Computed values

Calculations on a surface Hf atom (bonded to 6 O, and to O of the adsorbate; 1.9 Å below the adsorbate-free surface's top heavy atom; one of 2 alike) beside intact adsorbed tricarbonyl(1,3-cyclohexadiene)ruthenium on hydroxylated m-HfO2(-111) with terminal and bridging OH coverages of 2.3 and 2.3 nm⁻² (adsorbed at an areal density of 0.76/nm²) with HSE06 ΔSCF on r2SCAN+rVV10 geometries (remark: its lab check passed, but had no case like this; less sure for a transition metal in a compound) yield a core-level Hf 4f7/2 binding-energy shift (relative to the substrate's own line) of 0.24 eV.